## LaAgSi2 in #63
r²SCAN results
interband ε2 averaged over 800–2500 nm: 31

## CoAl3 in #12
r²SCAN results
interband ε2 averaged over 800–2500 nm: 20

## KU2Se6 in Immm
r2SCAN+rVV10 results
interband ε2 averaged over 800–2500 nm: 6.7

## Ag2Au4Sn in #65
r²SCAN results
interband ε2 averaged over 800–2500 nm: 43